Computed values

## a free-standing (101) film of 8 cation layers cut from tetragonal (P42/nmc) Hf0.5Zr0.5O2, indexed on a 3.6 × 3.6 × 5.2 Å cell, Hf and Zr in alternate planes, with 4 H2O taken up on each face per 45 Å² cell
PBEsol on r2SCAN+rVV10 geometries results
remark: not checked against measurements
energy relative to the bulk monoclinic (P21/c) phase and free H2O at 0 K: 46.7 meV per cation
energy of the crystal that it was cut from relative to the bulk monoclinic (P21/c) phase: 106.6 meV per cation